DFT results

| Crystal | Symmetry | Functional | Theoretical band gap [eV] |
|---|---|---|---|
| Rb2AgLuF6 | Fm-3m | HSE06 | 4.75 |